compound & space group & case & theory & average volume per atom [Å³/atom] \\
\hline
orthorhombic ordered Cd₀.₇₅Zn₀.₂₅Te₀.₇₅S₀.₂₅ & Pmm2, #25 & -1% [001] uniaxial strain & r2SCAN meta-GGA & 30.6 \\